First-principles data

At the r²SCAN+rVV10 level, Al_Hf–V_O pair at the 180° (010) DW in polar o-phase Hf0.5Zr0.5O2 (Pca2_1) (tetragonal pattern: kept, polar layers: in register, cation order: alternating planes along c, defect charge: +1, positions in nonpolar parent cell: (0, 0, 0) and (0.25, -0.25, 0.25), O site coordination: 3, wall area per defect: 53 Å²) shows a shortest aluminum bond at the most stable domain-wall position of 1.82 Å, a net Bader charge of Al at its preferred position at the wall of 2.59 e, a shortest bond distance around Al in the more stable domain of 1.82 Å and a Bader partial charge of the aluminum atom in its preferred domain of 2.59 e.
According to r²SCAN+rVV10, Al substituting for Hf at the 180° domain wall on (010) in ferroelectric orthorhombic (Pca2_1) HfO2 (with the tetragonal pattern reversed and the polar layers in register, which is locally Pbca, at +1% biaxial strain across the polar axis, charge -1, defect at (0, 0, 0) of the non-polar parent's cell, one defect per 53 Å² of wall) has a shortest aluminum bond at the most stable domain-wall position of 1.90 Å, a net Bader charge of Al at its preferred position at the wall of 2.59 e, a shortest bond distance around Al in the more stable domain of 1.90 Å and a Bader partial charge of the aluminum atom in its preferred domain of 2.59 e.